Task: estimate the ωB97M-V/C-PCM//B3LYP-D4 result for the splitting of the silicon model compound SiF₃-SiH₂SiH₃ at the Si-Si bond by the HF₂⁻ anion in water (explicit solvation by 3 further H2O, 1 mol dm⁻³ etchant, by an associative mechanism) (remark: this method missed its lab check; no saddle was found, so a constrained structure stands in for it).
Answer: ΔG of TS1 for Si-F bond formation at 25 °C with respect to the separate reactants 32.3 kJ mol⁻¹

Q: What does DLPNO-CCSD(T)/CBS//B3LYP-D4 plus ωB97M-V/SMD solvation give for Si-Si bond oxidation in an aqueous medium with HO₂⁻ as the oxidant (silicon represented by a SiH₂(SiH₃)-SiH₃ cluster) (multistep oxidation in 1 M etchant with 2 extra explicit solvent waters) (remark: this method missed its lab check; the vibrations don't confirm a saddle)?
A: The ΔG of TS1 for Si-O bond formation at 25 °C with respect to the separate reactants is 36.6 kJ mol⁻¹.